[r2SCAN+rVV10] PbHfO4 [Cmmm], (100) surface: ionization energy = 7.55 eV
[PBEsol] Sc–F–Sc complex (3-fold coordinated F) in 2.3-nm-thick HfO2 on top of 1-nm-thick SiO2 with a dipole potential step of +0.2 V: equivalent oxide thickness = 1.52 nm
[HSE (32% exact exchange)] Al39Ga9N48:Ge at a strain of −1.5%: energy over the unstrained binaries = 33 meV per cation
[PBE] CrB-type yttrium monosilicide [No. 63]: volume = 21.7 Å³/atom
[r2SCAN] orthorhombic strontium pyrotantalate [No. 63]: energy of formation = -3.33 eV/atom
[r2SCAN] hexagonal Ni6Sn2Si [No. 189]: density = 8.67 g/cm³, energy above competing phases = 86 meV/atom, cohesive energy = 4.57 eV/atom, states at Fermi level = 0.26 per eV per atom
[r2SCAN+rVV10] Hg2GeO4 [Fddd]: net moment = 0.00 μB/atom
[r2SCAN+rVV10] monoclinic Ga2SnO4Cl2 [No. 12] (remark: or more): hole mass in the heaviest direction = 50 mₑ